DFT results

compound & symmetry & case & theory & remark & formation energy [eV] \\
\hline
InGaNAs & R3m, rhombohedral & neutral gallium-on-arsenic antisite (Ga(As)), 28-atom cell, chemical potentials of the pure elements & MACE-MPA-0 (machine-learned potential) & - & 1.31 \\
HfMoN2 (hafnium molybdenum nitride) & P-6m2, hexagonal & neutral oxygen interstitial (O(i)), 36-atom cell, chemical potentials of the pure elements & revPBE & doubtful: it includes the strain energy of another functional's geometry & 0.52 \\
HfZr2CN2 & P-3m1, trigonal & neutral hafnium-on-zirconium antisite (Hf(Zr)), 24-atom cell, chemical potentials of the pure elements & DFT-PBEsol & - & -0.10 \\
Pd2As (palladium arsenide) & P31m, trigonal & neutral vacant palladium site (Va(Pd)) (11-fold site), 27-atom cell, As-rich growth conditions & revTPSS & doubtful: it includes the strain energy of another functional's geometry & 0.38 \\
CoNi3Si4 (cobalt nickel silicide) & Pm, monoclinic & neutral silicon-on-nickel antisite (Si(Ni)) (site 3 of 3), 32-atom cell, chemical potentials of the pure elements & PET-OMat-S (machine-learned potential) & - & 2.24 \\
CdO & F-43m & neutral H interstitial, 32-atom cell, O-rich & revTPSS & doubtful: it includes the strain energy of another functional's geometry & -0.11 \\
ordered Sn0.375Si0.125Ge0.5 & Cm, monoclinic & neutral vacant tin site (Va(Sn)) (site 2 of 3), 32-atom cell, chemical potentials of the pure elements & WC & doubtful: it includes the strain energy of another functional's geometry & 1.73 \\
HfSnTe3S & Pm, monoclinic & neutral vacant tellurium site (Va(Te)) (site 3 of 3), 24-atom cell, chemical potentials of the pure elements & PBE+D3(BJ) & - & 0.91 \\
ordered Sn0.4Si0.6C & Cm, monoclinic & neutral vacant tin site (Va(Sn)) (site 1 of 2), 30-atom cell, chemical potentials of the pure elements & SevenNet-0 (machine-learned potential) & - & 5.29 \\
ordered WS0.5Se1.5 & P3m1, trigonal & neutral vacant sulfur site (Va(S)), 24-atom cell, chemical potentials of the pure elements & PBE+D3(BJ) & - & 3.79 \\
β-Ti3Au & - & neutral vacant titanium site (Va(Ti)), 32-atom cell, Ti-rich growth conditions & MACE-MPA-0 (machine-learned potential) & - & 2.14 \\
ordered Ge0.25Si0.75 & C2, monoclinic & neutral vacant silicon site (Va(Si)) (next to 4 Si), 24-atom cell, Si-rich growth conditions & SevenNet-l3i5 (machine-learned potential) & - & 2.23 \\
chalcopyrite ZnGeP2 & - & neutral vacant zinc site (Va(Zn)), 32-atom cell, chemical potentials of the pure elements & DFT-PBEsol & doubtful & 2.89 \\
Hf4C3N & R-3m & neutral C vacancy (site 1 of 2), 32-atom cell, from the pure elements & DFT-PBE & doubtful: it includes the strain energy of another functional's geometry & 2.02 \\
WC-type TaAs & - & neutral vacant arsenic site (Va(As)), 36-atom cell, As-rich growth conditions & rev-vdW-DF2 & doubtful: it includes the strain energy of another functional's geometry & 3.90 \\
FeNbSe4 (iron niobium selenide) & P-6m2, hexagonal & neutral vacant niobium site (Va(Nb)), 24-atom cell, chemical potentials of the pure elements & PET-OMat-S (machine-learned potential) & doubtful: it includes the strain energy of another functional's geometry & 4.01 \\